At the r2SCAN meta-GGA level, the TiTaW4(100) surface in No. 65 (film thickness 6.7 Å) shows a surface energy per unit area of 3.20 J/m2.
According to PET-OMat-S (machine-learned potential), the Ba2In(010) surface in No. 62 (film thickness 8.8 Å) has a surface energy per unit area of 0.35 J/m2.
At the PET-OMat-S (machine-learned potential) level, the PuNiC2(010) surface in No. 38 (film thickness 9.0 Å) shows a surface energy per unit area of 1.86 J/m2.
At the DFT-LDA level, the AgGaO2(100) surface in No. 33 (film thickness 13.6 Å) (remark: doubtful: it includes the strain energy of another functional's geometry) shows a surface energy per unit area of 1.13 J/m2.
According to r2SCAN+D3(BJ)-ATM, the (10-10) surface of La6AlTe2 in P-62m (22.4 Å film) has a surface energy per unit area of 0.77 J/m2.
At the DFT (PBEsol) level, the (100) surface of Pt8Ni in I4/mmm (12.3 Å film) shows a surface energy per unit area of 2.41 J/m2.
At the PBEsol+SOC level, the U2Ir2Sn(100) surface in No. 127 (film thickness 7.6 Å) (remark: doubtful) shows a surface energy per unit area of 1.98 J/m2.
At the optB86b-vdW level, the wurtzite MnTe(11-20) surface (film thickness 6.6 Å) (remark: not the ground state; doubtful: it includes the strain energy of another functional's geometry) shows a surface energy per unit area of 0.48 J/m2.
At the PBEsol+D3 level, the Ca5S4Se(010) surface in No. 12 (film thickness 8.0 Å) (remark: doubtful: it includes the strain energy of another functional's geometry) shows a surface energy per unit area of 1.18 J/m2.
According to r2SCAN+D3(BJ)-ATM, the CaTa2O6(010) surface in No. 12 (film thickness 3.8 Å) has a surface energy per unit area of 1.03 J/m2.
According to PET-MAD-S 1.6 (machine-learned potential), the Ru5Ni2(0001) surface in No. 166 (film thickness 14.8 Å) has a surface energy per unit area of 2.67 J/m2.
According to DFT (PBEsol), the KLiBr2(010) surface in No. 63 (film thickness 21.7 Å) has a surface energy per unit area of 0.23 J/m2.
At the PET-OMat-S (machine-learned potential) level, the (010) surface of In3Se2S2 in C2/m (3.9 Å film) shows a surface energy per unit area of 0.20 J/m2.
At the MACE-MPA-0 (machine-learned potential) level, the CrMn2Co(110) surface in No. 123 (film thickness 6.0 Å) shows a surface energy per unit area of 2.15 J/m2.
At the HSE06 hybrid DFT level, the V3Mo3Al(100) surface in No. 2 (film thickness 10.2 Å) (remark: doubtful: it includes the strain energy of another functional's geometry) shows a surface energy per unit area of 2.85 J/m2.
According to DFT (PBEsol), the NbRhNi2(001) surface in No. 59 (film thickness 13.8 Å) has a surface energy per unit area of 2.83 J/m2.
According to WC, the (10-10) surface of PbSnSSe in R-3m (6.0 Å film) (remark: doubtful: it includes the strain energy of another functional's geometry) has a surface energy per unit area of 0.48 J/m2.
According to DFT (PBEsol), the LaZnSi(11-20) surface in No. 187 (film thickness 10.4 Å) has a surface energy per unit area of 1.41 J/m2.
According to HSE06 hybrid DFT, the Mg3Sc4Rh(110) surface in No. 123 (film thickness 9.2 Å) (remark: doubtful: it includes the strain energy of another functional's geometry) has a surface energy per unit area of 1.16 J/m2.
According to DFT (PBEsol), the YTi2Rh3(101) surface in No. 123 (film thickness 8.8 Å) has a surface energy per unit area of 2.17 J/m2.
At the DFT-LDA level, the Y2SnC(11-20) surface in No. 166 (film thickness 3.6 Å) (remark: doubtful: it includes the strain energy of another functional's geometry) shows a surface energy per unit area of 1.21 J/m2.
At the DFT-LDA level, the B19′ NiTi(100) surface (film thickness 11.3 Å) (remark: doubtful: it includes the strain energy of another functional's geometry) shows a surface energy per unit area of 2.44 J/m2.
According to DFT-LDA, the (110) surface of In2SbBi in I-42d (7.0 Å film) has a surface energy per unit area of 0.51 J/m2.
At the HSE06 hybrid DFT level, the (001) surface of Ba2CuO4 in I4/mmm (12.8 Å film) (remark: doubtful: it includes the strain energy of another functional's geometry) shows a surface energy per unit area of 0.32 J/m2.